Task: estimate the DD-PBE0 on HSE06 geometries result for an O self-interstitial neighboring In-site Ga in bixbyite In₂O₃ in Ia3̄, #206 (charge +1, spin 1/2, on the In site with 6 O at a mean 2.19 Å, about C1 symmetry, nucleus: In with 5 O at 2.07 to 2.20 Å, 2.96 Å from the atom with the most spin) (remark: the isotropic part lacks core polarization).
Answer: Fermi contact hyperfine parameter a of ¹¹⁵In -9.03 MHz and anisotropic ¹¹⁵In hyperfine interaction constant b (A∥ = a + 2b) 2.70 MHz